Calculated properties

ωB97M-V//r2SCAN+rVV10 run on MeSH adsorbed on bare monoclinic ZrO2(-111), molecularly adsorbed at 0.75 per nm² (remark: not checked against measurements; at best metastable, as a reacted form is lower in r2SCAN+rVV10) finished: adsorption energy E_ads (negative = exothermic) = -1.02 eV
PBEsol ΔSCF on r2SCAN+rVV10 geometries run on amorphous HfO2 with 6.7 OH per nm², Si atom (in C2H6ClSi; bonded to 2 C and Cl, and to O of the surface) of reacted SiMe2Cl2 (split into C2H6ClSi (on O) and Cl (on Hf)), coverage 0.84 per nm² (remark: not checked against measurements; one small patch, and a learned potential made the glass; other products may be lower) finished: core-level Si 2p3/2 binding-energy shift (relative to Si bonded to 2 C and 2 Cl in gaseous SiMe2Cl2) = -1.92 eV
transition-state theory with Eckart tunneling on r2SCAN-D4//ωB97X-D3(BJ) run on the gas-phase protolysis TaI5 + (CH3)2NNH2 → Ta(CH3N(CH3)NH)I4 + HI (remark: the same calculation in ωB97M-V missed its lab check on rates; overstated, as the saddle lies below the reactants) finished: log10 of the high-pressure-limit rate constant (cm³ molecule⁻¹ s⁻¹) at 100 °C = -15.3, log10 of the high-pressure-limit rate constant (cm³ molecule⁻¹ s⁻¹) at 200 °C = -15.4, log10 of the high-pressure-limit rate constant (cm³ molecule⁻¹ s⁻¹) at 300 °C = -15.4, log10 of the high-pressure-limit rate constant (cm³ molecule⁻¹ s⁻¹) at 400 °C = -15.4
HSE06-D3(BJ)//r2SCAN+rVV10 with a ωB97M-V cluster correction run on hydroxylated (101) face of α-cristobalite (SiO2) bearing 4.9 Q³ silanols per nm², etch step (*CH2)(*O)2SiF + HF(g) + NH3(g) → (*CH2)(*O)SiF2 + *OH + NH3(g) (HF breaking the Si-O back bond, with NH3 as the proton's relay; CH2 in place of one of the site's O neighbours), in-plane cell area of 1.63 nm² (remark: r2SCAN+rVV10 missed its lab check on barriers; a higher saddle may lie on the way; a proton is already shared or passed in the adsorbed state) finished: activation energy E_a with respect to the adsorbed reactant state = 1.41 eV
r2SCAN+rVV10 run on bare TiSi2 (001) substrate (C54 phase), surface Ti atom (bonded to 8 Si, and to F of the adsorbate; 0.2 Å above the adsorbate-free surface's top heavy atom) beside reacted CF (split into C (on Si and Ti) and F (on Ti)), adsorbed at an areal density of 0.64/nm² (remark: the thin slab distorts; the surface is metastable, as it has a lower form; other products may be lower) finished: shortest Ti–Si bond length = 2.68 Å, longest Ti-Si bond distance = 2.93 Å, Ti(surface)-F(adsorbate) bond distance = 1.80 Å
optB88-vdW//rev-vdW-DF2 run on H2/Ir(100) (remark: the same calculation in rev-vdW-DF2 missed its lab check on binding energies; some starts fell apart, so it may be short-lived) finished: Gibbs adsorption energy within the harmonic approximation at 200 °C and 10 Pa = 0.64 eV, Gibbs adsorption energy within the harmonic approximation at 300 °C and 10 Pa = 0.77 eV, Gibbs adsorption energy within the harmonic approximation at 400 °C and 10 Pa = 0.91 eV
rev-vdW-DF2 run on formation of HCO* and OH* from HCOOH* on ruthenium (0001) precovered with PF3 at an areal density of 2.9 × 10¹⁴ cm⁻², A = 1.02 nm² (remark: this method missed its lab check on clean surfaces' barriers; any barrier to entering the layer is left out) finished: transition-state energy relative to the gas-phase reactant = -0.55 eV
DD-r2SCAN run on beta-Si3N4, Si_N–Hf_Si, most favourable atomic arrangement for each defect charge (remark: the supercell may bias an open shell's anisotropy; not checked against measurements) finished: biaxial strain coefficient of the formation energy, (001) plane, tensile strain positive, charge state q = 0 = -396 meV/%, strain derivative of the defect formation energy for uniaxial stress along [100] (tensile strain positive), charge state 0, minimum over defect orientations = -190 meV/%, rate of change of the formation energy with uniaxial-stress tensile strain along [100], q = 0, highest value over orientations = 9 meV/%
r2SCAN on r2SCAN+rVV10 geometries run on a free-standing (101) film of 8 cation layers cut from polar orthorhombic (Pca21) Hf0.5Zr0.5O2, polar axis c, Hf and Zr in alternate planes, with 1 HCl taken up on each face per 37 Å² cell (remark: not checked against measurements; includes the effect of the field from its faces' net charge; it may have no barrier to the lower form; only metastable) finished: slab energy in excess of the bulk crystal and free HCl at 0 K, divided by the total area of both surfaces = 0.780 J/m^2, ΔE vs. bulk m-phase (P21/c) and free HCl at 0 K = 278.5 meV per cation
DFT-r2SCAN run on c-BAs, H_i–V_As, q = +1, C3v finished: bond length r(H–B) at the defect centre (64-site cell, one-point Brillouin-zone sampling) = 1.204 Å, net spin magnetic moment = 1 μB
r2SCAN+rVV10 run on Mg3CdTe4 (P-43m), Ru on Mg's site, an ordered alloy (remark: the spin is unsure) finished: number of unpaired electrons (q = +2) = 0.0, number of unpaired electrons (q = +1) = 1, number of unpaired electrons (q = -1) = 3, Ru local moment for q = +1 (PAW sphere) = 0.72 μB, Ru local moment for q = -1 (PAW sphere) = 2.25 μB
PBE0-D3(BJ) on a saddle from the learned potential OrbMol-v2 run on gas-phase oxidative addition NbHCp2 + Si2H6 → NbH(SiH3)2Cp2 (remark: not checked against measurements; DFT didn't confirm this saddle) finished: E(TS) − E(separated reactants), triplet path = 73.9 kJ/mol
rev-vdW-DF2 run on otherwise H-terminated Si(001)-2×1, band of the Si-O stretch of OH bonded to Si (mixed with the bend of OH bonded to Si; motion of the slab's own bonds; the lower in wavenumber of 2 such; one mode per cell) at the reacting site after the step H2O(g) → OH* + H* (at the two atoms of one dimer (bare Si and bare Ge)), simulation cell of 2.4 nm² (remark: not checked against measurements; the product may have lower forms) finished: infrared intensity per cell for polarization perpendicular to the surface = 81 km/mol
DD-r2SCAN run on cubic C (Fd-3m, No. 227), S_C–S_C, most favourable atomic arrangement for each defect charge finished: relaxation volume (charge state +1, electron reservoir at the VBM) = 15.3 Å3, relaxation volume at charge +1, Fermi level at the bottom of the conduction band = 16.2 Å3, (dE_f/dε_∥)_min over orientations, (001) biaxial strain, tension positive, q = +1, E_F = E_VBM = -966 meV/%, upper bound over defect orientations of the formation energy change per unit tensile biaxial strain in the (001) plane, charge +1, Fermi level at VBM = -718 meV/%, strain sensitivity of the defect formation energy under [110] uniaxial tensile stress, signed minimum over orientations (q = +1, Fermi level at VBM) = -670 meV/%, max. dE_f/dε over orientations (uniaxial stress ∥ [110], tensile ε > 0, q = +1, E_F = E_VBM) = -286 meV/%
LAK on r2SCAN geometries run on amorphous InGaZnO4 with a low mass density of 4.75 g cm⁻³, Ga atom (neighbours O at 1.84, 1.86 and 2.16 Å; nearest metal Zn at 2.99 Å; 2.95 Å from the defect) with the most spin in its sphere at an O vacancy with one H 3.6 Å away (charge 0; as H on metal; the missing O was bonded to 1 In, 2 Ga and 1 Zn; the metals nearest to the vacant site are Ga at 1.8 Å, Zn at 2.7 Å, Ga at 3.0 Å, Ga at 3.4 Å and Ga at 3.7 Å) (remark: not checked against measurements; a learned potential made the glass; the isotropic part lacks core polarization; this form is never the stable one in HSE06) finished: ⁶⁹Ga isotropic hyperfine coupling constant = 4351 MHz, principal hyperfine parameter A_ii(⁶⁹Ga), smallest by absolute value = 4275 MHz, intermediate-magnitude principal component of the gallium-69 hyperfine interaction = 4277 MHz, largest-magnitude principal component of the gallium-69 hyperfine interaction = 4501 MHz
r2SCAN+rVV10 run on NH2/H-terminated AlN(10-10) (one NH2 on each surface Al, one H on each surface N), band of the N-H stretch of hydrogen-bonded NH bonded to three Al (one mode per cell) at the reacting site before the step N-H* + N-Hf(NH2)3* → (N)2Hf(NH2)2* + NH3 (earlier: HfCl4 binds at N-H and loses Cl as HCl, then NH3 replaces the grafted group's Cl with NH2, releasing HCl (three times)), simulation cell of 0.9 nm² finished: average bond length for the stretching mode = 1.036 Å, axial component of the bond's Cartesian interatomic force constant = 33.8 eV/Å², HB length (H...N) = 2.13 Å
DFT-r2SCAN run on zinc-blende BN, Si_B–Be_B, most favourable atomic arrangement for each defect charge (remark: not checked against measurements) finished: minimum principal component of the elastic dipole tensor for q = 0 (positive = expansive) = 20.6 eV, median of the three elastic dipole tensor eigenvalues for the defect with charge 0 (positive when the crystal tends to expand) = 22.5 eV, largest principal value of the elastic dipole tensor in charge state 0 (positive for lattice expansion) = 23.7 eV
HSE06 on r2SCAN geometries run on amorphous Ga-Zn oxide (Ga:Zn = 2:1), Zn atom (bonded to 4 O; 3.89 Å from the defect) at interstitial H (charge -1; as H on metal; nearest metals Ga at 1.5 Å, Zn at 2.4 Å, Ga at 2.5 Å, Ga at 2.9 Å and Ga at 3.3 Å) (remark: such values missed their lab check; a learned potential made the glass; usually not the lowest form at this charge) finished: ⁶⁷Zn NMR quadrupolar coupling parameter C_Q = 23.6 MHz
r2SCAN-D4/SMD//B3LYP-D4 run on conversion of [SiF3(SiH2BH3)]⁻ and HF to [SiH3(BH3)]⁻ and SiF4 in water, undissociated species, c = 1 mol/L, pure H2O as implicit solvent only (remark: checked against only a few measurements; the continuum hydrates HF too weakly; continuum solvation is poor at so high a charge) finished: Gibbs free energy change for the reaction at 25 °C = -109.7 kJ/mol
r2SCAN-D4//ωB97X-D3(BJ) run on the reactant complex of the gas-phase ligand exchange NbHCl4 + BH3 → NbH2Cl3 + BH2Cl, singlet (remark: not checked against measurements) finished: 298 K enthalpy referenced to the isolated reactants = -133.9 kJ/mol
r2SCAN molecular dynamics run on clean Mo(100) + 15.2 F/nm², recoil ejection of F from the surface, F recoil perpendicular to and away from the surface, outermost site, 2 F–Mo surface bonds, cell area 0.79 nm², 0 K (remark: this method missed its lab check on differences between elements' cohesive energies) finished: minimum recoil kinetic energy needed to escape the surface = 4.82 eV, E_th(recoil)/E_removal(frozen atoms) = 1.03
DFT-r2SCAN run on cubic GaSb (F-43m, No. 216), CTB on (111), rotation-type twin, boundary-to-boundary separation 36 Å (remark: not checked against measurements; a shift away from the gap comes only from the repetition) finished: theoretical band gap reduction = 0.003 eV, ΔE_VBM (E_VBM minus that of the perfect crystal) = 0.013 eV, conduction band offset relative to the perfect crystal (positive upward) = 0.011 eV
HSE06 ΔSCF on r2SCAN+rVV10 geometries run on bare amorphous Al2O3 substrate, F atom (bonded to W; one of 4 alike) of intact adsorbed WF6, adsorbed at an areal density of 0.90/nm² (remark: not checked against measurements; one small patch, and a learned potential made the glass; partly dissociated, with a bond stretched by over 18%; at best metastable, as a reacted form is lower; less sure, as electrons probably drifted into a level that the hole pulls down) finished: E_B(F 1s) − E_B(F 1s, F bonded to W in WF6 gas) = -1.68 eV
DFT-r2SCAN run on Re segregated at the Σ9 (114)[1-10] symmetric tilt grain boundary in bcc W, solute swapped for a W atom 1.4 Å from the plane of the boundary, one per 0.85 nm² of boundary area (remark: this method missed its lab check) finished: energy change on moving the solute from a substitutional site in bulk W to the segregation site = -0.46 eV